Calculated properties

Calculations on a surface Ta atom (bonded to 5 N, and to Cl of the adsorbate; 0.6 Å below the adsorbate-free surface's top heavy atom; one of 2 alike) beside reacted SiH2Cl2 (split into ClH2Si (on Ta) and Cl (on Ta)) on clean (100) facet of the cubic polymorph of TaN (distorted structure) (0.65 nm⁻² coverage) with r²SCAN ΔSCF on r²SCAN+rVV10 geometries (remark: its lab check passed, but had no case like this; the thin slab distorts; the surface is metastable, as it has a lower form; the slab is probably too thin, so it may be 0.4 eV off; other products may be lower) yield a Ta 4f7/2 binding energy shift relative to the substrate peak of -0.07 eV, a Ta 4f7/2 initial-state shift vs. the substrate line of -0.16 eV and a final-state term of ΔEB(Ta 4f7/2) relative to the substrate peak of 0.09 eV.

Calculations on a Ta atom (bonded to 5 F, and to O of the surface) of intact adsorbed TaF5 on amorphous SiO2 bearing 4.1 OH groups per square nanometer (0.69 nm⁻² coverage) with r²SCAN ΔSCF on r²SCAN+rVV10 geometries (remark: not checked against measurements; one small patch, and a learned potential made the glass; the surface is metastable, as it has a lower form; less sure for a transition metal in a compound) yield a Ta 4f7/2 core-level shift with respect to Ta bound to 5 F atoms in gaseous TaF5 of -1.41 eV, an initial-state contribution to the Ta 4f7/2 core-level shift relative to Ta bonded to 5 F in gas-phase TaF5 of -0.48 eV and a Ta 4f7/2 final-state shift (screening part only) vs. Ta bonded to 5 F in TaF5(g) of -0.93 eV.

Calculations on a Ta atom (bonded to 5 F and H) of intact adsorbed TaF5 on Si(100)-(2×1), with one H on each dimer atom (coverage 0.85 per nm²) with PBEsol ΔSCF on r²SCAN+rVV10 geometries (remark: not checked against measurements; less sure, as electrons probably drifted into a level that the hole pulls down; less sure for a transition metal in a compound) yield a Ta 4f7/2 core-level shift with respect to Ta bound to 5 F atoms in gaseous TaF5 of -2.82 eV.

With PBEsol ΔSCF on r²SCAN+rVV10 geometries, we obtain for a Ta atom (in Cl3H2NTa; bonded to N and 3 Cl, and to N of the surface) of the adsorbed product of the step N-TaCl4* + NH3 → N-TaCl3(NH2)* + HCl (earlier: TaCl5 binds at N-H and loses Cl as HCl) on β-Si3N4(0001) termination carrying 6.0 NH2 + 6.0 NH per nm² (0.67 nm⁻² coverage) (remark: not checked against measurements; the product may have lower forms; less sure for a transition metal in a compound) a Ta 4f7/2 core-level shift with respect to Ta bound to 5 Cl atoms in gaseous TaCl5 of -4.56 eV.

With r²SCAN ΔSCF on r²SCAN+rVV10 geometries, we obtain for a Ta atom (bonded to 5 Cl, and to O of the surface) of intact adsorbed TaCl5 on amorphous Al2O3 bearing 7.2 OH groups per square nanometer (0.90 nm⁻² coverage) (remark: not checked against measurements; one small patch, and a learned potential made the glass; the surface is metastable, as it has a lower form; a bond of the surface opens; less sure for a transition metal in a compound) a Ta 4f7/2 core-level shift with respect to Ta bound to 5 Cl atoms in gaseous TaCl5 of -2.60 eV, an initial-state contribution to the Ta 4f7/2 core-level shift relative to Ta bonded to 5 Cl in gas-phase TaCl5 of -1.76 eV and a Ta 4f7/2 final-state shift (screening part only) vs. Ta bonded to 5 Cl in TaCl5(g) of -0.84 eV.

With r²SCAN ΔSCF on r²SCAN+rVV10 geometries, we obtain for a Ta atom (in C8H24N4Ta; bonded to 4 N, and to 2 Ru and 2 Al of the surface) of reacted Ta(NMe2)5 (split into C8H24N4Ta (on Al and Ru), C2H5N (on Al and Ru) and H (on Ru)) on pristine RuAl (110) facet (1.00 nm⁻² coverage) (remark: not checked against measurements; other products may be lower; less sure for a transition metal in a compound) a core-level Ta 4f7/2 binding-energy shift (relative to Ta bonded to 5 N in gaseous Ta(NMe2)5, after adding the adsorbate-free surface's work function) of -0.67 eV, an initial-state part of the Ta 4f7/2 shift (relative to Ta bonded to 5 N in gaseous Ta(NMe2)5, after adding the adsorbate-free surface's work function) of 1.69 eV and a final-state (screening) part of the Ta 4f7/2 shift (relative to Ta bonded to 5 N in gaseous Ta(NMe2)5, after adding the adsorbate-free surface's work function) of -2.36 eV.